* an As vacancy near the interface of pseudomorphic In0.5Ga0.5As on InP(001), 0.8 Å into the In0.5Ga0.5As from interface 1, at a site bonded to 1 Ga + 3 In: HSE06 (remark: one site in one model; one charge is only metastable; not converged with the cell's size; this method missed its lab check; includes rebonding) vertical level above valence band of In0.5Ga0.5As (charge -2 to -3) 1.31 eV, relaxation energy after the vertical transition (charge -2 to -3) 0.08 eV, vertical level above valence band of In0.5Ga0.5As (charge -3 to -2) 0.88 eV, relaxation energy after the vertical transition (charge -3 to -2) 0.36 eV, mass-weighted displacement ΔQ between the charge states (-2/-3) 14.9 amu^½ Å
* near-interface V_As in a pseudomorphic In0.5Al0.5As/In0.5Ga0.5As(001) heterostructure, z = 5.1 Å into In0.5Al0.5As, with z = 0 at interface 1, site surrounded by 2 Al and 2 In nearest neighbours: HSE06 (remark: one site in one model; one charge is only metastable; the defect moves or rebonds away from this site; includes a wider rearrangement of the stack; not converged with the cell's size; this method missed its lab check) vertical level above valence band of In0.5Ga0.5As (charge -2 to -3) 1.40 eV, relaxation energy after the vertical transition (charge -2 to -3) 0.29 eV, vertical level above valence band of In0.5Ga0.5As (charge -3 to -2) 0.84 eV, relaxation energy after the vertical transition (charge -3 to -2) 0.26 eV, mass-weighted displacement ΔQ between the charge states (-2/-3) 6.1 amu^½ Å
* In vacancy near the Al2O3/cation-terminated In0.5Ga0.5As(001) interface, site bound to 2 As and 3 O in In0.5Ga0.5As, 0.3 Å from interface 2, where its lower cation-terminated (001) face meets Al2O3: HSE06 (remark: one site in one model; one charge is only metastable; includes a wider rearrangement of the stack; not converged with the cell's size; this method missed its lab check; includes rebonding) vertical level above valence band of In0.5Ga0.5As (charge -2 to -1) 0.29 eV, relaxation energy after the vertical transition (charge -2 to -1) 1.17 eV, mass-weighted displacement ΔQ between the charge states (-1/-2) 16.1 amu^½ Å